Calculated properties

When cotunnite-type ZrO2 (space group Pnma) is calculated with DFT-r2SCAN, the shear modulus is 99 GPa and the Young's modulus is 261 GPa. As measured, ZrO2 (monoclinic, P21/c) has a shear modulus of 96.5 GPa. As measured, ZrO2 (phase not stated) has a Young's modulus of 205 GPa (298 K).
We ran r2SCAN+rVV10 on Ga3 Mo1 O6 (space group P-3m1) and found that its shear modulus is 55 GPa and its Young's modulus is 151 GPa.